DFT results

crystal & space group & case & method & remark & result \\
\hline
sapphire (Al$_{2}$O$_{3}$) & - & C–Hf complex ($\mathrm{C_{Al}}$–$\mathrm{Hf_{Al}}$) & PBE0 & C_Al–Hf_Al(-2) has rearranged away from the named sites; the host may rearrange around C_Al(-3) & binding energy (positive if bound) for $\mathrm{C_{Al}}^{3-}$ + $\mathrm{Hf_{Al}}^{1+}$ -> ($\mathrm{C_{Al}}$-$\mathrm{Hf_{Al}}$)$^{2-}$ 2.42 eV \\
Ce$_{2}$Pt$_{2}$In & P4/mbm & (201) slab, outermost layer half a layer of In, subsurface Ce & r²SCAN & - & electron work function 3.05 eV \\
Y$_{2}$ZnS$_{4}$ & Pnma & Li replacing Zn & r2SCAN with HSE06 band edges & further charges may be stable & unpaired electron count at charge 0 1; unpaired electron count at charge -1 0.00 \\
Ca3Bi2Te6 & R-3m & neutral Ca vacancy, site 6c at 0 0 0.28, Ca-rich & r2SCAN+rVV10 & - & defect formation energy 4.81 eV \\